Calculated properties

the Mg(OH)⁺ + acac + 2 e⁻ dissociative-ionization channel of e⁻ + Mg(OH)(acac) in the gas phase (acac: acetylacetonato) was studied in PBE0-D3(BJ)//ωB97X-D3(BJ) (remark: not checked against measurements), where its 0 K thermochemical limit for the reaction equals 12.55 eV.
Within DFT-r2SCAN, a pair made of an As vacancy and B substituting for Ga in zinc blende gallium(III) arsenide (total magnetic moment 0 μB for q = +3 and 1 μB for q = +2) (remark: one charge is never the lowest (negative U)) is found to have a configuration-coordinate difference ΔQ between the q = +3 and q = +2 equilibrium geometries of 5.03 amu^½ Å and a max. atomic displacement, +3/+2 of 0.38 Å.
The band of the Si-O stretch of O bonded to Hf and Si (one mode per cell) at the reacting site after the step O-H* + SiH3(NSi2H6) → O-SiH3* + disilazane on hydroxylated m-HfO2(-111) with 2.3 terminal and 2.3 bridging OH groups per nm² (A_cell = 1.3 nm²) was studied in rev-vdW-DF2 (remark: not checked against measurements; the product may have lower forms), where its infrared intensity per cell for polarization perpendicular to the surface equals 5.0 km/mol.
Within PBEsol on HSE06 geometries, a pair made of Zn substituting for Al and N substituting for O in corundum (aluminum oxide) (charge -1, spin 1/2, about C1 symmetry, nucleus: N with 3 Al at 1.86 to 1.94 Å and 1 Zn at 2.20 Å, part of the defect and with the most spin) is found to have an isotropic part of the nitrogen-14 hyperfine tensor of 16.3 MHz, a ¹⁴N anisotropic hyperfine constant b (A∥ = a + 2b) of 32.9 MHz, a CQ(¹⁴N) of 5.65 MHz and a ∫(ρ↑ − ρ↓) dV over the atom's Voronoi cell of 0.702 electrons.